Calculated properties

- Σ17 (410)[001] symmetric tilt grain boundary in rutile TiO2: r²SCAN (remark: from thin grains and few k-points, so it can be tenths of an eV off; the two grains' band edges are offset, which narrows the gap; may depend on the cell's size) highest occupied level relative to the bulk valence band maximum -0.15 eV, lowest unoccupied level relative to the bulk conduction band minimum 0.08 eV
- ferroelectric orthorhombic zirconia, point defect Al_{i}: DD-RSH-CAM shortest Al–O separation, defect charge +3 1.82 angstrom, shortest Al–O separation, defect charge 0 1.80 angstrom, shortest Al–O separation, defect charge -1 1.82 angstrom
- a-In-Zn-O (cation ratio In:Zn = 1:3), O atom (bonded to 1 In and 3 Zn; 3.76 Å from the defect) at an O vacancy (charge +2; the missing O was bonded to 2 In and 2 Zn; nearest metals Zn at 1.8 Å, Zn at 2.4 Å, In at 2.6 Å, Zn at 2.6 Å and In at 2.7 Å): r²SCAN (remark: such values missed their lab check; a learned potential made the glass) C_Q(¹⁷O) -2.16 MHz, η (EFG) 0.39
- the gas-phase ion-pair formation e⁻ + Ir(SiH3)(CO)4 → Ir(SiH3)(CO)3⁻ + CO⁺ + e⁻: B2GP-PLYP-D3(BJ)//ωB97X-D3(BJ) (remark: not checked against measurements) thermochemical threshold at 0 K 13.28 eV
- reaction Ru(EtCp)2* → Ru(cyclo[C(CHCH3)CHCHCHCH])(EtCp)* + H* on Ru(10-11): r²SCAN+rVV10//rev-vdW-DF2 (remark: the same calculation in rev-vdW-DF2 missed its lab check) activation energy (E_a) relative to the adsorbed reactant state 0.34 eV, E_a,app (from the gas-phase reactant) -1.73 eV
- alpha-Al2O3 [R-3c], Au on Al's site, in its lowest form at each charge: DD-r²SCAN (remark: the supercell may bias an open shell's anisotropy; not checked against measurements) lowest diagonal component of the elastic dipole tensor in its principal axes, for charge state -1 and a Fermi level at the valence band edge (positive if it swells the crystal) 13.9 eV, intermediate principal value of the elastic dipole tensor (positive = expansive) for charge state -1, Fermi level at the VBM 25.4 eV, maximum eigenvalue of the elastic dipole tensor P_ij for q = -1 and E_F = E_VBM (positive = expansive) 31.1 eV
- β-Si3N4(0001) with mixed NH2 (6.0 per nm²) and NH (6.0 per nm²) termination, reaction N-H* + SiHCl3 → N-SiHCl2* + HCl (first ligand exchange), lateral cell area of 1.50 nm²: r²SCAN+rVV10 (remark: not checked against measurements) energy of reaction between isolated reactants and isolated products -0.16 eV, reaction energy ΔE, separated reactants → adsorbed products (before desorption) -0.80 eV, desorption energy of the gas-phase product 0.63 eV
- wz-AlN:Mg,Ti with 25% Mg and 25% Ti as percentages of all cation sites, cell and ions relaxed to zero stress, one Al24Mg12Ti12N48 SQS cell, single ferroelectric domain: r²SCAN+rVV10 (remark: not checked against measurements) elastic modulus C11 302 GPa, elastic modulus C12 138 GPa, elastic modulus C13 125 GPa, elastic modulus C33 209 GPa, elastic modulus C44 96 GPa
- antiparallel heterobilayer of SnS2 on ZrS2 undergoing interlayer sliding from AbC AcB to AbC BaC, stacking listed bottom to top, anions in uppercase, layers strained to a common in-plane lattice constant: rev-vdW-DF2 (remark: not checked against measurements) lattice const. 3.667 angstrom, change in the electrostatic potential step (top vacuum minus bottom vacuum) -80.7 mV, switchable 2D polarisation (half the magnitude of the change in vertical dipole per unit area) 0.357 pC/m
- Cr-substituted AlN in the zinc blende structure, with a Cr cation site fraction of 50%, no applied stress, one SQS realization with cell contents Al24Cr24N48: r²SCAN+rVV10 (remark: an electronic state is unsure) ECN of Al 4.0, mean interatomic distance from Al to its bonded neighbors 1.886 angstrom, ECN of Cr 4.0, mean interatomic distance from Cr to its bonded neighbors 1.937 angstrom, ECN of N 4.0, mean interatomic distance from N to its bonded neighbors 1.909 angstrom
- gas-phase DI process [CuI]2 + e⁻ → CuI + CuI⁺ + 2 e⁻: PBE0-D3(BJ)//ωB97X-D3(BJ) (remark: not checked against measurements; includes a large, rough spin-orbit shift) thermochemical threshold at 0 K 11.19 eV
- H-terminated Ge(110) (one H per surface Ge atom), etch step (*Ge)(*GeH)2GeH + HCl(g) → (*Ge)(*GeH)2GeCl + H2(g) (HCl replacing H), 1.36 nm² slab model: r²SCAN+rVV10 interatomic distance between the newly bonded Ge and Cl atoms in the product 2.21 angstrom